r²SCAN gives rhenium replacing hafnium (Re(Hf)) in m-hafnium(IV) oxide a Bader charge on Re for defect charge state q = -4 of 0.66 e.